First-principles data

Calculations on gallium vanadium fluoride (GaVF₆) [R3̄, #148] with r²SCAN + spin-orbit coupling yield a MAE per unit volume of -0.24 MJ/m³ and a magnetocrystalline energy of -0.14 meV per magnetic atom.

Calculations on IrPdPt₃ intermetallic [P1̄, #2] with r²SCAN yield an EFG Vzz (Ir) of 1.85 ×10²¹ V/m², an Ir-site field-gradient asymmetry parameter of 0.98, an Ir NQCC (absolute value) of 36.5 MHz and a max. NQR freq. (Ir) of 20.9 MHz.